Calculated properties

Task: estimate the ωB97X-D3(BJ) result for gaseous Sn(dmamp)⁺ (singlet, cation of: (1-dimethylamino-2-methyl-2-propoxo)tin).
Answer: distance between the tin and oxygen atoms 1.931 angstrom, distance between the tin and nitrogen atoms 2.298 angstrom and angle between the Sn–N and Sn–O bonds 81 °

Q: What does ωB97X-D3(BJ) give for gaseous Sn(OtBu) (name: (tert-butoxo)tin)?
A: The distance between the tin and oxygen atoms is 1.970 angstrom.

Task: estimate the B3LYP-D4/C-PCM result for the second transition state in the aqueous cleavage of the Sn-O bond of Sn(CH3)(OH)2-OSn(OH)2CH3 (a cluster model of a tin-oxo resist) by HF with H3O⁺ (3 further explicit waters, etchant at 1 mol/L, its parts already together, a path on which the metal first binds the new group; at this point: Sn-O breaks).
Answer: length of the Sn–O bond to the leaving group 2.876 angstrom and imaginary-mode frequency ν_i (magnitude) 67 cm-1

Task: estimate the B3LYP-D4/C-PCM result for aqueous Sn(OH)3-OZn(OH)(H2O)2 (before any attack on the bond shown by the dash).
Answer: length of the Sn–O bond to the leaving group 1.933 angstrom

Task: estimate the B3LYP-D4/C-PCM result for the second intermediate in the aqueous cleavage of the Sn-O bond of Sn(CH3)(OH)2-OSn(OH)2CH3 (a cluster model of a tin-oxo resist) by NH3 (3 further explicit waters, etchant at 1 mol/L, a path on which the metal first binds the new group; at this point: with the bond whole and a new group other than water on the metal).
Answer: length of the Sn–O bond to the leaving group 2.143 angstrom, interatomic distance between Sn and N in the new bond 2.297 angstrom and angle of the new bond relative to the bond to the leaving group 166 °

Q: What does B3LYP-D4/C-PCM give for the second transition state in the aqueous cleavage of the Sn-O bond of Sn(CH3)(OH)2-OSn(OH)2CH3 (a cluster model of a tin-oxo resist) by HF (3 further explicit waters, etchant at 1 mol/L, a path on which the metal first binds the new group; at this point: 2 H transfers)?
A: The length of the Sn–O bond to the leaving group is 2.041 angstrom and the imaginary-mode frequency ν_i (magnitude) is 192 cm-1.

Task: estimate the B3LYP-D4/C-PCM result for the fourth transition state in the aqueous cleavage of the Sn-O bond of Sn(OH)3-OGa(OH)2(H2O) (a cluster model of an oxide of In, Ga, Zn or Sn, such as IGZO or ITO) by H3PO4 (3 further explicit waters, etchant at 1 mol/L, a path on which the metal first binds the new group; at this point: Sn-O breaks).
Answer: length of the Sn–O bond to the leaving group 3.491 angstrom and imaginary-mode frequency ν_i (magnitude) 48 cm-1

Q: What does B3LYP-D4/C-PCM give for the first transition state in the aqueous cleavage of the Sn-O bond of Sn(OH)3-OSn(OH)3 (a cluster model of SnO2) by HF2⁻ with NH4⁺ (3 further explicit waters, etchant at 1 mol/L, its parts already together, a path on which the metal first binds the new group; at this point: Sn-F forms and H transfer)?
A: The length of the Sn–O bond to the leaving group is 2.157 angstrom, the imaginary-mode frequency ν_i (magnitude) is 45 cm-1, the d(Sn–F) of the forming bond is 3.075 angstrom and the angle between the incoming and leaving groups at the reaction center is 81 °.